DFT results

non-crystalline SiO2 with 4.1 surface OH groups per square nanometer, 2,2,6,6-tetramethyl-3,5-heptanedione (enol) adsorbed, simulation cell cross-section 1.45 nm²
functional: transition-state theory on HSE06-D3(BJ)//r2SCAN+rVV10
remark: not checked against measurements; one patch of a glass that a learned potential made; the slab has a lower form
Arrhenius activation energy of molecular desorption (250 °C): 1.22 eV
log10 of the rate constant of molecular desorption in s⁻¹ (150 °C): 3.9
log10 of the rate constant of molecular desorption in s⁻¹ (250 °C): 6.7
log10 of the rate constant of molecular desorption in s⁻¹ (350 °C): 8.6
log10 of the rate constant of molecular desorption in s⁻¹ (450 °C): 9.9